compound & symmetry & system & method & remark & ¹⁷O A$_{iso}$ [MHz] & electron–nuclear dipolar coupling constant T for ¹⁷O (A∥ = A$_{iso}$ + 2T) [MHz] & eQV_zz/h at the ¹⁷O nucleus [MHz] & ∫(ρ↑ − ρ↓) dV over the atom's Voronoi cell [electrons] \\
\hline
theta-Al2O3 & C2/m & N on O's site next to a vacancy of O, charge 0, spin 1/2, on the O site with 3 Al at a mean 1.83 Å and the O site with 4 Al at a mean 1.93 Å, about Cs symmetry, nucleus: O with 4 Al at 1.78 to 1.99 Å, 1.78 Å from the atom with the most spin & DD-PBE0 on HSE06 geometries & this charge is never the stable one & -20.6 & -3.63 & -1.06 & 0.021 \\